Sc₃Ru₂Zn [P3̄m1] was studied in r2SCAN, where its wavelength at the reflectance minimum equals 460 nm and its reflectivity at the bottom of the spectral dip equals 42 %.
Within r2SCAN, LaIrZn₂ [Cmcm] is found to have a wavelength at the reflectance minimum of 440 nm and a reflectivity at the bottom of the spectral dip of 49 %.
Within r2SCAN, Mg₄Ni [Ibam] is found to have a wavelength at the reflectance minimum of 560 nm and a reflectivity at the bottom of the spectral dip of 71 %.
Within r2SCAN, Fe₇Rh [Im3̄m] is found to have a wavelength at the reflectance minimum of 400 nm and a reflectivity at the bottom of the spectral dip of 47 %.
La₂MgPd₃P₄ [P4̄m2] was studied in r2SCAN, where its wavelength at the reflectance minimum equals 670 nm and its reflectivity at the bottom of the spectral dip equals 40 %.
Within r2SCAN, Y2Rh3Cu [R-3m] is found to have a wavelength at the reflectance minimum of 600 nm and a reflectivity at the bottom of the spectral dip of 56 %.
Mg4AgIn2 [Cmmm] was studied in r2SCAN, where its wavelength at the reflectance minimum equals 740 nm and its reflectivity at the bottom of the spectral dip equals 70 %.
Within r2SCAN, Sr₂Ca₃Ga₅Si₅ [P6̄m2] is found to have a wavelength at the reflectance minimum of 700 nm and a reflectivity at the bottom of the spectral dip of 33 %.
Within r2SCAN, ScTiCu₄Ga₂ [P4/mmm] is found to have a wavelength at the reflectance minimum of 530 nm and a reflectivity at the bottom of the spectral dip of 37 %.
Within r2SCAN, YSc₂PdO [P4/mmm] is found to have a wavelength at the reflectance minimum of 420 nm and a reflectivity at the bottom of the spectral dip of 36 %.
Within r2SCAN, GdCr₂Si₂ [I4/mmm] is found to have a wavelength at the reflectance minimum of 470 nm and a reflectivity at the bottom of the spectral dip of 43 %.
Y₂MgRh₂ [C2/c] was studied in r2SCAN, where its wavelength at the reflectance minimum equals 560 nm and its reflectivity at the bottom of the spectral dip equals 49 %.
Within r2SCAN, Y6Ag5Ge [Cmmm] is found to have a wavelength at the reflectance minimum of 420 nm and a reflectivity at the bottom of the spectral dip of 36 %.
Within r2SCAN+rVV10, Ag₂HgGeTe₂Se₂ [Fmm2] is found to have a wavelength at the reflectance minimum of 530 nm and a reflectivity at the bottom of the spectral dip of 27 %.
ScZrGa2 [Amm2] was studied in r2SCAN, where its wavelength at the reflectance minimum equals 490 nm and its reflectivity at the bottom of the spectral dip equals 36 %.
Sr₂YPd₄Sn₃ [P4̄m2] was studied in r2SCAN, where its wavelength at the reflectance minimum equals 500 nm and its reflectivity at the bottom of the spectral dip equals 42 %.
Y₄PtSe₃ [I4/mmm] was studied in r2SCAN, where its wavelength at the reflectance minimum equals 490 nm and its reflectivity at the bottom of the spectral dip equals 24 %.
Within r2SCAN, Sc4Rh2PtSn [R-3m] is found to have a wavelength at the reflectance minimum of 530 nm and a reflectivity at the bottom of the spectral dip of 30 %.
Within r2SCAN, LaScIr [Pnma] is found to have a wavelength at the reflectance minimum of 420 nm and a reflectivity at the bottom of the spectral dip of 41 %.
Within r2SCAN, CuZnSb [F-43m] is found to have a wavelength at the reflectance minimum of 400 nm and a reflectivity at the bottom of the spectral dip of 66 %.
Within r2SCAN, Ru3Al2Sn [P4/mmm] is found to have a wavelength at the reflectance minimum of 700 nm and a reflectivity at the bottom of the spectral dip of 26 %.
Nb₂AuGa₃ [P6₃/mmc] was studied in r2SCAN, where its wavelength at the reflectance minimum equals 700 nm and its reflectivity at the bottom of the spectral dip equals 49 %.
Within r2SCAN+rVV10, KCuTeSe₃ [P2₁/m] is found to have a wavelength at the reflectance minimum of 470 nm and a reflectivity at the bottom of the spectral dip of 41 %.
ScSe₂S [Cmcm] was studied in r2SCAN+rVV10, where its wavelength at the reflectance minimum equals 530 nm and its reflectivity at the bottom of the spectral dip equals 43 %.
Within r2SCAN, ZnF₃ [Pm3̄m] is found to have a wavelength at the reflectance minimum of 430 nm and a reflectivity at the bottom of the spectral dip of 77 %.
LaZnSn₂ [P4/nmm] was studied in r2SCAN, where its wavelength at the reflectance minimum equals 450 nm and its reflectivity at the bottom of the spectral dip equals 50 %.
Sr2Mg6Al3 [P-62m] was studied in r2SCAN, where its wavelength at the reflectance minimum equals 580 nm and its reflectivity at the bottom of the spectral dip equals 55 %.
Ru₄AuAl₅ [P4/mmm] was studied in r2SCAN, where its wavelength at the reflectance minimum equals 630 nm and its reflectivity at the bottom of the spectral dip equals 38 %.
Mg2AgZn3 [Fmmm] was studied in r2SCAN, where its wavelength at the reflectance minimum equals 700 nm and its reflectivity at the bottom of the spectral dip equals 66 %.
Within r2SCAN, ScMg4 [I4/m] is found to have a wavelength at the reflectance minimum of 520 nm and a reflectivity at the bottom of the spectral dip of 60 %.
Within r2SCAN, NaBa₂Ag₂ [P4/mbm] is found to have a wavelength at the reflectance minimum of 510 nm and a reflectivity at the bottom of the spectral dip of 41 %.
NiCuAuZn [F-43m] was studied in r2SCAN, where its wavelength at the reflectance minimum equals 650 nm and its reflectivity at the bottom of the spectral dip equals 55 %.